Calculated properties

amorphous InGaZnO4 (cooled at 270 K/ps), Ga atom (bonded to 4 O; 3.82 Å from the defect) at interstitial H (charge +1; as a hydroxyl; nearest metals Ga at 2.4 Å, Zn at 2.6 Å, Ga at 2.6 Å, In at 2.7 Å and In at 2.7 Å) by LAK on r2SCAN geometries (remark: such values missed their lab check; a learned potential made the glass) → ⁷¹Ga quadrupole coupling constant (C_Q) 15.5 MHz
amorphous Ga2O3, Ga atom (bonded to 4 O; 2.88 Å from the defect) at interstitial H (charge -1; as H on metal; nearest metals Ga at 1.6 Å, Ga at 2.4 Å, Ga at 2.6 Å, Ga at 2.9 Å and Ga at 2.9 Å) by r2SCAN (remark: such values missed their lab check; a learned potential made the glass; the structure isn't a minimum in HSE06; usually not the lowest form at this charge) → ⁷¹Ga quadrupole coupling constant (C_Q) -21.5 MHz, ηQ 0.79